compound	symmetry	case	theory	remark	result
surface step Mo(CH3)Cl4* + H* → MoCl4* + CH4* on the (321) face of molybdenum	-	-	RPBE//rev-vdW-DF2	this method puts whole depositions too far uphill	reaction energy at infinite separation of the adsorbed species -0.16 eV
hexagonal zinc oxide (ZnO)	P6_3mc, #186	glide on (10-10) with slip vector 1/3[-12-10], cut between planes with d = 1.87 Å, electron carrier density 2×10²⁰ cm⁻³	r2SCAN	not checked against measurements	unstable stacking energy, atoms relaxed only perpendicular to the fault plane 1143 mJ/m²; normalized displacement at the GSFE curve maximum, with atoms relaxed only normal to the fault plane 0.5; ideal shear strength (atoms relaxed only normal to the slip plane) 11.97 GPa
monoclinic ZrO2	P21/c	interstitial F, net spin 1 μB at charge 0 and 0 μB at charge -1, in a metastable form at charge -1	r2SCAN	the host also self-traps holes; such energies were too low in their lab check	optical ionization energy (vertical) for hole detrapping from charge 0 2.66 eV
initially bare Si0.5Ge0.5(100), with buckled dimers (p(2×2)), after adsorbing 3.3 HF per nm²	-	removal of one surface atom as GeF4(g), 1.23 nm² supercell	rev-vdW-DF2//r²SCAN+rVV10	not checked against measurements; an upper bound; one random arrangement of the alloy	E_removal (easiest site found, any ligands from the surface) 8.73 eV
Si(001)-2×1 with all other surface sites capped by H	-	band of the antisymmetric Si-H stretch of SiH2 bonded to Cl and Si (one mode per cell) at the reacting site after the step SiH2Cl2(g) → SiH2Cl* + Cl* (at the two atoms of one dimer (bare Si and bare Si)), 2.4 nm² surface cell	r²SCAN+rVV10	not checked against measurements; this method's intensities are noisy on Si and Ge, and weak ones by twofold or more; the product may have lower forms	absolute IR intensity A per cell (E-field perpendicular to the surface) 2.7 km/mol
TaH(CH3)3Cl* → Ta(CH3)3Cl* + H* on the Al-terminated Al3Ta(110) surface	-	-	rev-vdW-DF2	-	r(Ta···H) of the scissile bond in the transition structure 2.65 angstrom; TS imaginary mode frequency with a frozen slab (absolute value) 374 cm-1; total net Bader charge of the adsorbed species in the TS geometry -2.20 e; zero-point energy correction to the forward activation energy -0.09 eV
TiN(111) + 1 ML O (next-layer N sites) + 1/3 ML H (on O)	-	butanethiol adsorbed, 0.93 nm² supercell, gas pressure 10 Pa	transition-state theory on r²SCAN+rVV10	not checked against measurements	log10 of the fractional coverage of physisorbed or chemisorbed intact molecules in equilibrium with the gas at 250 °C, not counting reactions -5.9
O vacancy in the vicinity of the a-InGaZnO4/a-SiO2 interface	-	2.2 Å into the amorphous InGaZnO4 from interface 1, total charge +1, reaction: H in the O vacancy → the vacancy + H on a nearby anion	HISS	one path at one site in one model; an end point may not be fully relaxed; may include a change elsewhere in the stack; not checked against measurements	forward energy barrier 1.72 eV
the aqueous conversion of [Zr(OH)4(H2O)2] (distorted octahedral, singlet) to [Zr(OH)4(H2O)3] (capped octahedral, singlet)	-	balanced by liquid water	PBE0-D3(BJ)/SMD//B3LYP-D4 with no outer waters	not checked against measurements	change in standard Gibbs free energy at 25 °C 32.0 kJ/mol
Σ3 (111)[1-10] symmetric tilt grain boundary of CsCl-structured RuAl with substitutional Mn on Al sites	-	with 1.62 solute atoms per square nanometre	LDA + Landauer transport	the same calculation in r2SCAN missed its lab check on pure metals' clean boundaries; the solute hardly binds there; the solute's site lies off the boundary plane; what a magnetic solute adds depends strongly on the functional; may not be converged	change in specific resistance relative to the clean grain boundary 0.060 fΩ m²; RA 1.54 fΩ m²; ⟨R⟩, average electron reflection probability 68.2 %; Landauer–Büttiker conductance per unit area 0.4417 ×10¹⁵ S/m²
amorphous oxide with a metal composition of In:Ga:Zn = 5:1:6	-	O atom (of a hydroxyl; neighbours Zn at 2.09 Å (which has 4 O), In at 2.32 Å (6 O), In at 2.39 Å (5 O); H at 0.968 Å; 0.97 Å from the defect) at interstitial H (charge +1; as a hydroxyl; nearest metals Zn at 2.6 Å, In at 2.7 Å, In at 2.7 Å, In at 2.9 Å and Zn at 2.9 Å)	HSE06 on r²SCAN geometries	such values missed their lab check; a learned potential made the glass	NQCC C_Q for ¹⁷O -6.83 MHz; electric field gradient asymmetry parameter 0.44
iridium (111) surface, bare before adsorption, with 3.9 × 10¹⁴ I atoms/cm² adsorbed	-	removal of one surface atom as IrI3(g), 0.76 nm² supercell	r²SCAN+rVV10	not checked against measurements; an upper bound	E_removal (easiest site found, any ligands from the surface) 10.17 eV
gaseous Al(OH)3	-	name: trihydroxoaluminium	ωB97X-D3(BJ)	-	Hirshfeld charge q(Al) 0.72 e; charge on each hydroxyl ligand (Hirshfeld) -0.24 e
the gas-phase dissociation SnCl3(OCH2CF3)⁻ → SnCl2(OCH2CF3) + Cl⁻	-	-	ωB97M-V//ωB97X-D3(BJ)	not checked against measurements	E_diss at 0 K 2.48 eV
CH3NH2(ads) → CH2NH2(ads) + H(ads) on Si-terminated IrSi(011) (axes b < a < c)	-	-	harmonic transition-state theory on optB88-vdW//rev-vdW-DF2	the same calculation in rev-vdW-DF2 missed its lab check on barriers	log10 of the forward rate constant in s⁻¹ at 200 °C -3.6; log10 of the forward rate constant in s⁻¹ at 300 °C -0.9; log10 of the forward rate constant in s⁻¹ at 400 °C 1.0; log10 of the site-normalized backward rate constant in s⁻¹ at unit coverages, 300 °C 3.6; log10 γ at 300 °C, γ = reaction probability per gas-surface collision -5.0
Σ83 (735)[11-2] symmetric tilt grain boundary in bcc W	-	-	r2SCAN	-	radius of the largest interstitial hole, to the nearest nucleus 2.26 angstrom